DFT results

hydroxylated α-cristobalite SiO₂(101) (single silanols, 4.9 OH/nm²), surface O atom (bonded to Si, and to Al of the adsorbate; 0.3 Å below the adsorbate-free surface's top heavy atom) beside the adsorbed product of the step O-AlEt2* → O-Al(CH2CH2)* + C2H6 (earlier: AlEt3 monomer binds at O-H and loses Et as C2H6), surface coverage 0.61 nm⁻² by r²SCAN+rVV10 (remark: the product may have lower forms) -> r(O-Si) 1.59 Å, d(O–Al_ads) 1.71 Å